{"compound": "alpha-N", "space_group": "Pa-3", "system": "at 3 GPa", "method": "HSE06+D3", "V/N [Å^3/atom]": 16.0}
{"compound": "Ba4N2HBr", "space_group": "R-3m", "method": "r2SCAN+D3(BJ)-ATM", "frequency of the lowest Γ-point optical mode (negative values denote imaginary frequencies) [1/cm]": 26.40, "average high-frequency dielectric constant": 5.474, "mean long-wavelength refractive index": 2.340}